Calculated properties

DFT-LDA predicts that InGa5N2As4 in Pm has a theoretical band gap of 0.00 eV.
rVV10 gives PdTaNbSe6 in Cm (-0.75% biaxial strain in the (001) plane) a density of states within about 0.2 eV of the Fermi energy of 0.171 states/eV per atom, an energy difference ΔE with respect to the unstrained lattice of 0.831 meV/atom and an avg. in-plane stress (+ = tension) of -0.775 GPa.
GGA-PBEsol predicts that BaPbTi2O6 in Pmm2 has a theoretical band gap of 1.97 eV.
MACE-MPA-0 (machine-learned potential) predicts that ScNiP in F-43m has a VRH shear modulus G of 67.73 GPa, a VRH Young's modulus of 174.7 GPa, a C11 of 214.8 GPa, a C12 of 100.5 GPa, a C44 of 75.86 GPa and a Poisson's ratio (Hill) of 0.290.
GGA-PBE predicts that InHF2 in P4/mmm has an electron effective mass of 0.28 m₀.
PBE+D3(BJ) gives Sn2SSe3 in P-3m1 (-3% biaxial strain in the (0001) plane) (remark: doubtful: the gap is so narrow that the bands may be inverted) a hole conductivity effective mass (directional harmonic mean) of 0.482 m₀.
GGA-PBE gives an isolated sheet of WTe2 (+1.5% uniaxial strain along a shortest lattice vector) a hole conductivity effective mass (directional harmonic mean) of 0.397 m₀, an energy difference ΔE with respect to the unstrained lattice of 2.079 meV/atom and a uniaxial membrane stress (negative in compression) of 1.210 N/m.
DFT-LDA gives an isolated sheet of ScTeCl (-1% uniaxial strain along a shortest lattice vector) a hole conductivity effective mass (directional harmonic mean) of 1.514 m₀.
rigid-ion Morse (force field) predicts that TiSi2O6 in C2/c has a V/N of 11.5 A^3/atom.
r2SCAN meta-GGA predicts that TaTi3Si2Ge2 in Pmmm (+1.5% uniaxial strain along [010]) has a lattice parameter a of 3.635 Å, a b-axis length of 4.634 Å, a c of 7.451 Å, a calculated density of 6.958 g cm⁻³, a mean nearest-neighbour distance of 2.595 Å and a minimum first-shell coordination distance d_min of Ta of 2.632 Å.
r2SCAN meta-GGA gives TiGeO4 in P-4m2 (on the lattice of HfGeO4) a theoretical band gap of 1.56 eV.
GGA-PBEsol predicts that MnOsPtGa in F-43m (remark: not the ground state) has a density of states within about 0.2 eV of the Fermi energy of 0.658 states/eV per atom, a mean Fermi velocity ⟨v_F⟩ of 2.382 10⁵ m/s, a spin polarization P close to the Fermi level of 79.49 % and a maximum spin magnetic moment on a single atom of 3.282 Bohr magnetons.